formula  symmetry  case  functional  defect formation energy [eV]
Gd2Sn2O7  Fd-3m  neutral Gd vacancy, Gd-rich  r²SCAN  14.31